First-principles data

Compound; Space group; Case; experimental value; Functional; Remark; Result
Hf3MoN2; Imm2; -; -; DFT-PBE; -; volume 14.8 Å³ per atom
BaSrZr2O6; I-42m; -; -; HSE06@PBE; -; calculated smallest direct gap 5.390 eV
ScTiGa2O6; R3; on the lattice of ScAlGa2O6; -; DFT-PBE; -; "density of states within about 0.2 eV of the Fermi level 0.455 states/eV per atom; spin polarisation near the Fermi level 99.85 %; largest spin moment on one atom 0.825 μB"
zinc-blende AlP; F-43m; +0.75% uniaxial strain along [001]; unstrained AlP (F-43m): band gap 2.45 eV (300 K, indirect); BLYP+D3(BJ); -; calculated band gap 1.78 eV
Fe₃RhN; Pm-3m; +1.6% biaxial strain in the (111) plane; -; DFT-PBE; -; calculated band gap 0.00 eV
NbMoAl₄; F222; at 10 GPa; -; revTPSS; -; density of states within about 0.2 eV of the Fermi level 0.779 states/eV per atom
rock-salt NaBr; Fm-3m; -; static permittivity 6.4 (NaCl type, infrared reflectivity oscillator fit); DFT-PBEsol; -; static dielectric constant 6.5
ZrC; P6₃mc; started as P63mc (form 2); ZrC (cubic, Fm-3m): formation enthalpy -47.7 kcal/mol; rSCAN; doubtful: it includes the strain energy of another functional's geometry; formation energy -0.52 eV per atom
TaTi₂N₃; Cm; -; -; DFT (r2SCAN); -; formation energy -1.52 eV per atom
Na₂PdBr₃Cl; Amm2; -; -; SevenNet-l3i5 (machine-learned potential); -; formation energy -1.14 eV per atom
Y₂O₂Te; I4/mmm; -; -; DFT-PBE; without LO-TO splitting; highest zone-center phonon 500 cm⁻¹
ordered Sc₀.₅In₀.₅N; P4/mmm; +0.5% uniaxial strain along [110]; -; LAK; -; electron effective mass 0.14 electron masses